Computed values

crystal & space group & method & volume [Å³ per atom] \\
\hline
Ga$_3$CuSc$_2$ & #156 & PET-OMAD-S (machine-learned potential) & 16.7 \\